Simulation summary

LaMnC2 (#76); PBEsol; formation energy -0.21 eV per atom
Hf5Mo2 (I4/mmm), on the lattice of Ti5Mo2; HISS; calculated band gap 0.00 eV
LaAg3AuSi2 (Amm2); SevenNet-l3i5 (machine-learned potential); lowest optical phonon at the zone centre (negative if imaginary) 57.08 cm⁻¹
TaWZr2S8 (#156); r2SCAN+D3(BJ); density 5.423 g/cm³; mean distance to the nearest neighbour 2.503 Å; lattice constant a 3.394 Å; lattice constant c 24.67 Å; mean distance from the Zr site to its 6 nearest neighbours 2.535 Å